Computed values

r²SCAN, against HSE06's band edges run on Y2Ti3O9 (space group No. 62), Sn substituting for Y (Sn_Y) finished: donor ionisation energy (EC − ED) = 0.83 eV, EA − EV = 3.05 eV, energy separation between the deepest defect level and the nearest band edge = 0.83 eV
r2SCAN run on HfSi29N40 (space group No. 6) finished: rigidity modulus = 122 GPa, Young's modulus (Y) = 315 GPa